DFT results

Crystal & System & Method & Remark & Result \\
\hline
hydroxylated (-111) surface of monoclinic HfO₂ with 2.3 terminal and 2.3 bridging OH groups per nm² & surface O atom (bonded to 4 Hf; 2.8 Å below the surface's top heavy atom; one of 6 alike) & PBEsol ΔSCF on r2SCAN+rVV10 geometries & its lab check passed, but had no case like this & binding energy Eb of the oxygen 1s level with respect to the vacuum level on a scale anchored to one measured peak 535.64 eV; XPS chemical shift of O 1s from the substrate component 0.30 eV \\
α-cristobalite SiO2(101) with 4.9 single silanols per nm² & surface O atom (bonded to H and Si, and to Hf of the adsorbate; 0.2 Å below the adsorbate-free surface's top heavy atom) beside the adsorbed product of the step In-O-H* + HfCl4 → In-O-HfCl3* + HCl (earlier: InMe3 binds at O-H and loses Me as CH4, then H2O replaces the grafted group's Me with OH, releasing CH4 (twice)), coverage 0.61 per nm² & HSE06 ΔSCF on r2SCAN+rVV10 geometries & its lab check passed, but had no case like this; the product may have lower forms & binding energy Eb of the oxygen 1s level with respect to the vacuum level of the surface without adsorbates (calibrated to one measured line) 539.62 eV; XPS chemical shift of O 1s from the substrate component 1.67 eV \\
Si(100)-2×1 surface saturated with H–Si–Si–OH dimers, all oriented the same way within a row & surface O atom (bonded to H and Si, and to B of the adsorbate; level with the adsorbate-free surface's top heavy atom) beside intact adsorbed BH3, surface concentration Γ = 0.85 nm⁻² & r2SCAN ΔSCF on r2SCAN+rVV10 geometries & its lab check passed, but had no case like this & binding energy Eb of the oxygen 1s level with respect to the vacuum level of the surface without adsorbates (calibrated to one measured line) 538.01 eV \\
Ru(0001), with a quarter layer of O in hcp hollows (2×2) & O atom (bonded to C, and to Ru of the surface; one of 2 alike) of intact adsorbed RuCpEt(CO)2, coverage 0.99 per nm² & PBEsol ΔSCF on r2SCAN+rVV10 geometries & its lab check passed, but had no case like this; at best metastable, as a reacted form is lower & O 1s BE (vs. EF, one-point calibration to experiment) 531.27 eV \\
fluorinated α-Al2O3(1-102), with 8.2 terminal F and 8.2 bridging F per nm² & surface O atom (bonded to 4 Al; 2.4 Å below the surface's top heavy atom; one of 10 alike) & HSE06 ΔSCF on r2SCAN+rVV10 geometries & its lab check passed, but had no case like this; the surface is metastable, as it has a lower form & binding energy Eb of the oxygen 1s level with respect to the vacuum level on a scale anchored to one measured peak 541.42 eV; XPS chemical shift of O 1s from the substrate component 0.21 eV \\
SiO₂ on (001)-oriented Ge & mean line of the regular O atoms inside the amorphous SiO2 in a stack & PBEsol ΔSCF on HSE06 geometries & one small model of the interface & EB(O 1s) relative to the Ge VBM, calibrated with one experimental line 532.53 eV \\
am-InGaZnO₄ with a surface OH concentration of 6.9 per nm² & surface O atom (bonded to Zn and Ga, and to Ti of the adsorbate; 0.6 Å below the adsorbate-free surface's top heavy atom) beside the adsorbed product of the step O-H* + Ti(NMe2)4 → O-Ti(NMe2)3* + HNMe2, surface concentration Γ = 0.86 nm⁻² & r2SCAN ΔSCF on r2SCAN+rVV10 geometries & its lab check passed, but had no case like this; one small patch, and a learned potential made the glass; the surface is metastable, as it has a lower form; the product may have lower forms & binding energy Eb of the oxygen 1s level with respect to the vacuum level of the surface without adsorbates (calibrated to one measured line) 534.44 eV; XPS chemical shift of O 1s from the substrate component -0.11 eV; initial-state term of ΔEB(O 1s) relative to the substrate line -0.30 eV; final-state (screening) contribution to the O 1s binding energy shift from the substrate line 0.19 eV \\
TiN(001)/m-HfO₂(010)/TiN(001) (+3.7 O/nm²) & O atom (bonded to 4 Hf at 2.09 to 2.50 Å; 4.6 Å into the monoclinic HfO2(010) from the electrode's outer plane) in a stack & PBEsol ΔSCF on r2SCAN geometries & atoms' shifts narrowly missed their lab check; one small model of the interface; the oxide's binding energies are probably too high & O 1s BE (vs. EF, calibrated to one measured line) 530.97 eV \\
bare β-Ga₂O₃ (010) surface & surface O atom (bonded to H and 2 Ga; 0.1 Å below the adsorbate-free surface's top heavy atom) beside reacted acetic acid (split into C2H3O2 (on Ga) and H (on O)), surface concentration Γ = 0.73 nm⁻² & HSE06 ΔSCF on r2SCAN+rVV10 geometries & its lab check passed, but had no case like this; the surface is metastable, as it has a lower form; other products may be lower & binding energy Eb of the oxygen 1s level with respect to the vacuum level of the surface without adsorbates (calibrated to one measured line) 538.58 eV; XPS chemical shift of O 1s from the substrate component 2.29 eV \\
hydroxylated monoclinic ZrO2(-111), with 4.5 bridging OH per nm² & O atom (in Cl2HHfO; bonded to H and Hf, and to Zr of the surface) of the adsorbed product of the step O-HfCl3* + H2O → O-HfCl2(OH)* + HCl (earlier: HfCl4 binds at O-H and loses Cl as HCl), coverage 0.75 per nm² & HSE06 ΔSCF on r2SCAN+rVV10 geometries & its lab check passed, but had no case like this; the product may have lower forms & binding energy Eb of the oxygen 1s level with respect to the vacuum level of the surface without adsorbates (calibrated to one measured line) 535.95 eV; XPS chemical shift of O 1s from the substrate component 1.32 eV \\